Calculated properties

BaCu₄S₃ (P4/mmm) was studied in DFT-r2SCAN, where its formation energy equals -0.74 eV/atom.

Within a test of r2SCAN+U's magnetic order (no splitting calculated), LiMg₆CrO₈ (P4/mmm) is found to have a mean altermagnetic splitting in HSE06 of 0.000 eV.

Within DFT-PBE, V₂CrSi (P4₂/mmc) is found to have a volume of 12.4 Å³/atom.

Within r2SCAN+rVV10, CsC₈P (C2/m) is found to have a volume of 17.3 Å³/atom.

Within r2SCAN+rVV10, CsBaBi (Pnma) is found to have a formation energy of -0.93 eV/atom.

KCo₂P₂ (I4/mmm) (wavelength: 633, thickness: 10) was studied in r2SCAN, from the optical spectrum, where its plasma energy of the free electrons equals 3.31 eV.

Zr4Ni4Si7 (I4/mmm) was studied in DFT-r2SCAN, where its volume equals 14.2 Å³/atom.

Within DFT-PBE, LuPt (Pm3̄m) is found to have a volume of 20.2 Å³/atom.

Within DFT-HSE06, AlTaO4 (C2/m) is found to have a calculated band gap of 5.81 eV.

H₂O (P4₁2₁2) was studied in DFT-r2SCAN, where its calculated least direct gap equals 6.12 eV. When H2O (ice, P63/mmc) is measured, the optical gap is 7.4 eV (ultraviolet absorption edge).

WTe2 (C2/m) was studied in r2SCAN+rVV10, where its volume equals 26.4 Å³/atom.

SBrCl3 (I-43m) was studied in r2SCAN+D4, where its density equals 2.54 g/cm³ and its energy above competing phases equals 31 meV/atom.

NbMoO₅Cl (Pm) was studied in r2SCAN+rVV10, where its density equals 4.05 g/cm³, its energy above competing phases equals 47 meV/atom and its cohesive energy equals 5.82 eV/atom.

Within DFT-r2SCAN, Li₂CaMgBi₂ (P4̄m2) is found to have a density of 4.79 g/cm³, an energy above competing phases of 80 meV/atom and a cohesive energy of 2.59 eV/atom.

AgMnF₃ (R3̄c) (start: r²SCAN) was studied in spin-polarised G₀W₀@r2SCAN (with PBE+U's spin-orbit coupling added), where its band gap by G0W0 from r2SCAN with spin-orbit coupling equals 3.40 eV and its splitting of the conduction edge between the spins by G0W0 from r2SCAN with spin-orbit coupling equals 0.00 eV.

Within DFT-r2SCAN, CuScS₂ (P3m1) is found to have a bulk modulus of 91 GPa.